Compound; System; Functional; Remark; lg(k/s⁻¹) for the reaction starting from the adsorbed state, 250 °C
a-SiO2 slab with 4.1 surface OH per nm²; "reaction toluidine → C7H8N* + H* (by N-H scission, opening one of the surface's Si-O bonds; toluidine = p-toluidine), 1.45 nm² cell, gas at 10 Pa"; transition-state theory on ωB97M-V//r²SCAN+rVV10; "r2SCAN+rVV10 missed its lab check on sticking probabilities; one patch of a glass that a learned potential made; the slab has a lower form; with estimated vibrations"; -1.6
a-Si3N4 surface bearing 4.3 NH2 groups and 4.3 NH groups per nm²; "reaction [C2H2N3]* + Hf(NMe2)4 → NMe2* + [C2H2N3]Hf(NMe2)3 (Hf(NMe2)4 = tetrakis(dimethylamido)hafnium) at a full inhibitor layer of 1,2,4-triazole (bound by triazole + NH2* → C2H2N3* + NH3; 3.4 per nm²), less one molecule per cell,, 1.16 nm² cell, gas at 10 Pa"; transition-state theory on optB88-vdW//r²SCAN+rVV10; "not checked against measurements; its edge-sharing tetrahedra may be unusually reactive; one patch of a glass that a learned potential made; the slab has a lower form; with estimated vibrations"; -6.0